1. hydroxylated m-HfO2(-111) slab with 2.3 singly coordinated and 2.3 bridge-bonded OH groups per nm² of surface, F atom (bonded to S; 2.4 Å above the adsorbate-free surface's top heavy atom; one of 2 alike) of intact adsorbed SF4, coverage = 0.76/nm2: PBEsol ΔSCF on r²SCAN+rVV10 geometries (remark: not checked against measurements; partly dissociated, with a bond stretched by over 18%; at best metastable, as a reacted form is lower) F 1s core-level shift vs. the mean of the 2 F atoms bonded to S in gas-phase SF4 -1.11 eV